Relaxed structures from a DFT study of the aqueous cleavage of the Si-Si bond of Si(OH)3-Si(GeH3)3 (a cluster model of SiGe) by water; 3 further explicit waters

They can include metastable forms and fragments. Learned potentials proposed many of the starting structures.

The reactants' complex (3 Ge, 20 H, 7 O and 2 Si atoms, singlet), relaxed in B3LYP-D4 in a continuum of water:
32
pbc="F F F"
O 1.458 -0.86 1.153
Si 0.23 -1.389 0.177
O -0.689 -2.431 1.039
O 0.801 -2.292 -1.072
Si -1.02 0.432 -0.604
Ge 0.208 1.758 -2.172
Ge -1.695 1.875 1.181
Ge -2.98 -0.394 -1.698
O 0.656 0.033 3.644
O 2.767 -1.013 -2.494
O -1.649 -1.433 3.35
O 3.354 0.462 -0.205
H 2.177 -0.321 0.718
H 3.459 -1.552 -2.909
H 1.492 -1.884 -1.647
H -0.685 2.897 -2.712
H 0.678 0.922 -3.382
H 1.451 2.408 -1.525
H -0.476 2.386 1.981
H -2.438 3.107 0.619
H -2.648 1.162 2.164
H -3.833 0.76 -2.266
H -2.606 -1.328 -2.869
H -3.86 -1.195 -0.713
H 0.439 0.973 3.543
H 1.023 -0.231 2.767
H 2.406 -0.463 -3.209
H 3.248 0.003 -1.07
H -0.869 -0.857 3.554
H -2.366 -0.811 3.149
H 3.066 1.373 -0.376
H -1.1 -2.098 1.883

The products' complex (3 Ge, 20 H, 7 O and 2 Si atoms, singlet), relaxed in B3LYP-D4 in a continuum of water:
32
pbc="F F F"
O -1.064 -0.6 3.994
Si -1.334 -0.624 2.382
O -0.395 -1.832 1.836
O -2.92 -0.851 2.083
Si 1.703 0.351 -1.055
Ge 1.333 2.712 -0.984
Ge 2.795 -0.305 0.968
Ge 3.065 -0.214 -2.935
O -0.96 0.831 1.691
O -1.139 -2.749 -0.585
O -3.286 -1.016 -0.612
O -2.131 1.425 -0.783
H -1.412 0.14 4.514
H -0.598 -2.196 0.931
H 0.398 -0.351 -1.174
H 2.69 3.448 -0.999
H 0.514 3.2 -2.198
H 0.587 3.122 0.302
H 4.239 0.242 0.967
H 2.864 -1.838 1.117
H 2.078 0.274 2.207
H 2.392 0.206 -4.26
H 4.426 0.507 -2.841
H 3.332 -1.733 -2.996
H -0.051 1.161 1.777
H -2.72 2.187 -0.674
H -1.929 -2.177 -0.736
H -0.505 -2.483 -1.269
H -4.131 -1.127 -1.073
H -3.193 -0.939 1.135
H -1.681 1.325 0.086
H -2.968 -0.097 -0.815

An intermediate (3 Ge, 20 H, 7 O and 2 Si atoms, singlet), relaxed in B3LYP-D4 in a continuum of water:
32
pbc="F F F"
O 1.54 1.417 1.681
Si 0.177 1.584 0.696
O -1.134 2.507 1.179
O 0.797 2.859 -0.303
Si -0.107 0.036 -1.058
Ge -1.934 0.845 -2.374
Ge 1.836 0.024 -2.461
Ge -0.54 -2.276 -0.614
O -0.622 0.304 2.017
O 2.918 -0.981 1.403
O 0.726 -1.874 2.765
O -3.194 -0.189 1.376
H 2.219 2.079 1.483
H -1.176 3.353 0.709
H 1.589 2.659 -0.823
H -2.157 -0.01 -3.643
H -3.255 0.818 -1.568
H -1.704 2.305 -2.824
H 1.563 -0.659 -3.819
H 2.994 -0.746 -1.784
H 2.344 1.457 -2.748
H -0.991 -2.97 -1.921
H -1.644 -2.52 0.437
H 0.733 -3.008 -0.132
H -1.571 0.081 1.819
H -0.143 -0.543 2.249
H 2.936 -1.189 0.455
H 2.492 -0.094 1.456
H 0.354 -2.701 2.422
H 1.56 -1.731 2.253
H -3.251 -1.125 1.124
H -3.356 0.29 0.546

An intermediate (3 Ge, 20 H, 7 O and 2 Si atoms, singlet), relaxed in B3LYP-D4 in a continuum of water:
32
pbc="F F F"
O 2.234 -2.771 0.487
Si 0.929 -2.52 -0.477
O 1.256 -1.195 -1.356
O 0.622 -3.799 -1.442
Si -0.651 1.479 -0.694
Ge -2.093 2.087 1.141
Ge -0.837 3.491 -2.001
Ge -2.246 0.115 -1.881
O 1.544 0.824 1.663
O -0.366 -2.344 0.516
O 3.639 -0.534 1.203
O -0.036 -0.81 2.793
H 2.289 -3.568 1.036
H 0.878 -0.322 -1.072
H 1.225 -4.011 -2.171
H -1.424 3.096 2.116
H -2.46 0.862 2.03
H -3.461 2.732 0.769
H -0.107 4.696 -1.343
H -2.285 3.992 -2.27
H -0.19 3.348 -3.407
H -1.752 -0.309 -3.293
H -3.658 0.73 -2.109
H -2.52 -1.231 -1.143
H 2.418 0.31 1.439
H 1.053 1.01 0.797
H -1.235 -2.154 0.122
H -0.231 -1.413 2.038
H 4.153 -0.221 0.442
H 3.26 -1.403 0.93
H 0.919 0.172 2.181
H -0.87 -0.338 2.958
